DFT results

compound; space group; system; method; result
NiCuSn4; No. 123; +1.2% shear strain between [110] and [001]; PBEsol; "mean density of states in a window of roughly ±0.2 eV centred on EF 0.363 states/eV per atom; strain energy 0.217 meV/atom; shear stress component 0.282 GPa"
Sc4Au3In; No. 166; +2% biaxial strain in the (10-10) plane; r2SCAN; "mean density of states in a window of roughly ±0.2 eV centred on EF 0.693 states/eV per atom; strain energy 7.645 meV/atom; mean biaxial stress (tension positive) 2.875 GPa"
Pt2Mo-type VNi2; -; +1.6% biaxial strain in the (010) plane, other dimensions held; PBEsol; "mean density of states in a window of roughly ±0.2 eV centred on EF 0.892 states/eV per atom; average Fermi velocity 3.322 10⁵ m/s; strain energy 8.363 meV/atom; mean biaxial stress (tension positive) 7.243 GPa"
Hf3NbAl2; P-3m1; -; r2SCAN; "mean density of states in a window of roughly ±0.2 eV centred on EF 0.843 states/eV per atom; direction-averaged Drude plasma frequency 3.132 eV; ħω_p,ab 2.858 eV; Drude ħω_p (c-axis component) 3.617 eV; direction-averaged resistivity scaling figure of merit (ρ0λ) 14.98 10⁻¹⁶ Ω m²; ρλ figure of merit for basal-plane transport 17.33 10⁻¹⁶ Ω m²"